Compound  Symmetry  Theory  Result
Rh2NiSi  Fm-3m  r2SCAN  max. atomic-sphere spin moment ms 0.94 μ_B
YAu5  P-62m  r2SCAN  V/N 19.1 Å³ per atom